Calculated properties

[r2SCAN+rVV10] SiOCH model surface of methylated a-SiO2 (2.8 Si-CH3/nm², 1.4 OH/nm²), full inhibitor layer of isopropanol (bound by iPrOH + OH* → C3H7O* + H2O), grafting density 0.7 molecules/nm², 1.45 nm² simulation cell (remark: another form might fill its gaps; one patch of a glass that a learned potential made; the slab may have a lower form; this layer may not form): mean O–Si bond distance between adsorbate and surface = 1.61 Å, average Bader partial charge of the largest surface-bound fragment of a molecule = -0.82 e, difference in cell dipole moment, inhibited minus uninhibited surface (positive if its positive end points outward) = 0.05 e Å
[r2SCAN+rVV10] amorphous Si3N4 with 4.3 NH2 and 4.3 NH per nm², full inhibitor layer of pivalic acid (bound by tBuCOOH + NH2* → C5H9O2* + NH3), 1.16 nm² cell, 3.4 molecules per nm² (remark: one patch of a glass that a learned potential made; the slab has a lower form): mean O–Si bond distance between adsorbate and surface = 1.69 Å, average Bader partial charge of the largest surface-bound fragment of a molecule = -0.86 e, difference in cell dipole moment, inhibited minus uninhibited surface (positive if its positive end points outward) = -0.33 e Å